DFT results

According to B2GP-PLYP-D3(BJ)//ωB97X-D3(BJ), the gas-phase dissociation tBuOH → OtBu + H (parent molecule: tert-butanol) (remark: not checked against measurements) has a bond dissociation energy at 0 K of 4.42 eV.